Simulation summary

1. HgGaSe (P-6m2, #187): GGA-PBEsol (remark: without LO-TO splitting) highest phonon wavenumber at q = 0 (without LO–TO splitting) 273 cm^-1
2. Zr<sub>4</sub>Sn<sub>2</sub>CN (P-3m1, #164): HSE computed band-gap energy 0.00 eV
3. Pd<sub>2</sub>Pt<sub>2</sub>Al (C2/m, #12), fixed Ni<sub>2</sub>Pt<sub>2</sub>Al cell: optB88-vdW density of electronic states g(E) within roughly 0.2 eV on either side of the Fermi level 0.720 states/eV per atom
4. Mg3Y2Mn (P4/mmm): r²SCAN (remark: doubtful: it relaxed to a cell whose proportions differ from the given one's by over 8%) bulk modulus B 45 GPa
5. Ba<sub>2</sub>SeH<sub>2</sub> (I4/mmm, #139), -1% (100) biaxial strain: HISS computed band-gap energy 3.25 eV
6. Cs<sub>2</sub>Mg<sub>2</sub>SbBi (P4mm, #99): r²SCAN+rVV10 reciprocal of the direction-averaged inverse hole effective mass 0.483 m0
7. Rb4RuO4 (C2/m): SCAN0 computed band-gap energy 3.00 eV
8. IrPdSi (F-43m, #216): r²SCAN cell parameter a 5.627 Å, mass per unit volume 12.18 g/cm3, mean nearest-neighbour distance 2.437 Å